At the r2SCAN level, monoclinic AlIn₃ScTe₆Y (C2, no. 5) (C2 order with 47% unlike pairs) shows an energy relative to the C2 ordering with 40% unlike pairs of 7.264 meV atom⁻¹.